compound; system; functional; remark; energy of the segregated solute minus that at its most stable site in bulk Ru [eV]
Ta diffusion along the Σ7 (21-30)[0001] symmetric tilt grain boundary in hcp Ru; -; DFT-r2SCAN; this method missed its lab check; -1.02
N diffusion along the coincidence interface of Ru(0001) with TiN(001); 16:11 coincidence cell, rotation angle 4.3°, TiN strained by 3.1% and -0.2%; RPBE; "the same calculation in r2SCAN missed its lab check; an idealized interface"; -1.22